bare InP (110) substrate, Cl atom (bonded to Mo; Cl-Mo 2.28 Å) of intact adsorbed MoO2Cl2, coverage 0.68 per nm² by r2SCAN on r2SCAN+rVV10 geometries -> net Bader charge of the chlorine atom in the ground state -0.46 e
aminated monoclinic HfO2(001), with 3.8 bridging NH2 and 3.8 bridging OH per nm², Cl atom (in ClMoO2; bonded to Mo) of the adsorbed product of the step N-H* + MoO2Cl2 → N-MoO2Cl* + HCl, coverage 0.95 per nm² by r2SCAN on r2SCAN+rVV10 geometries (remark: the surface is metastable, as it has a lower form; the product may have lower forms) -> net Bader charge of the chlorine atom in the ground state -0.55 e, final-state partial charge on Cl from Bader analysis, including the charge of the core hole 0.10 e, adsorbate's uptake of Bader electrons in response to core ionisation (overstates the charge transfer) 0.29
one chlorine atom introduced into the amorphous Mo$_2$C structure, in one cell, at the highest saddle of the easiest endless path, with nearby atoms Mo 2.22, Mo 2.29, Mo 2.29, Mo 2.48, Mo 2.62 Å away by DFT (r2SCAN) (remark: a learned potential made the glass) -> q$_{Bader}$(Cl) -0.84 e, approx. partial volume V_Cl 20.1 Å^3, maximum atomic displacement in the host (occurring for Mo) 1.16 angstrom